Formula  Space group  System  Functional  Average nearest-neighbour interatomic distance [Å]  z_max − z_min of the slab's atomic positions [Å]  Closest atom–atom distance [Å]
Ag4SrSb2  R-3m  (10-10) surface plane, 6.8 Å slab  DFT (r2SCAN)  2.839  6.183  2.710